| Crystal | Case | Method | Remark | Result |
|---|---|---|---|---|
| SiO2 with an amorphous structure | reaction Si-O + NH3 → Si-NH2 + H-O of one molecule with one Si-O bond, one scissile bond of 1.63 Å selected for a low-lying transition state, with 4 O around the target Si and 2 Si around the leaving O, whose other bond is at 143° to it | r2SCAN+rVV10 | barely checked against measurements; a learned potential made the glass; probably about 0.2 eV too low, to judge by coupled cluster on molecules | transition state energy ETS (referenced to the free gas and pristine glass) 0.37 eV |
| clean Ru(0001) | reaction HfCl4 → HfCl3* + Cl* at a full inhibitor layer of trichloro(propyl)silane (bound by Si(nPr)Cl3 → SiC3H7Cl* + 2 Cl*; 1.3 per nm²), surface cell area 1.57 nm² | optB88-vdW//r2SCAN+rVV10 | not checked against measurements; a higher saddle may lie on the way; the inhibitors move aside, over an unknown barrier | ETS relative to the separated reactants -1.66 eV; activation barrier from the adsorbed state 0.39 eV; change in transition-state energy on inhibition, inhibited minus uninhibited, most favourable site on each surface 0.58 eV |
| amorphous HfO2 with 6.7 OH per nm², carrying the product of O-H* + RuCp2 → O-Ru(C5H5)* + CpH | reaction Ru(C5H5)* + H2 → RuH(C5H5)* + H* (with that H on an atom that held the fragment), surface cell area 1.19 nm² | ωB97M-V//r2SCAN+rVV10 | not checked against measurements; one patch of a glass that a learned potential made | ETS relative to the separated reactants 0.57 eV; reaction energy from the separated reactants to the adsorbed products 0.45 eV |
| TiN (100), bare | reaction Ru(tmm)(CO)3 → Ru(tmm)(CO)2* + CO* (Ru(tmm)(CO)3 = tricarbonyl(trimethylenemethane)ruthenium) at a full inhibitor layer of butylphosphonic acid (bound by BuPO3H2 → PC4H10O3* + ½ H2; 5.6 per nm²), surface cell area 1.78 nm² | optB88-vdW//r2SCAN+rVV10 | not checked against measurements; a surface atom is drawn up, over an unknown barrier; from a constrained structure, not a true saddle; its electronic state is in doubt | ETS relative to the separated reactants 10.15 eV; activation barrier from the adsorbed state 10.62 eV; change in transition-state energy on inhibition, inhibited minus uninhibited, most favourable site on each surface 10.72 eV |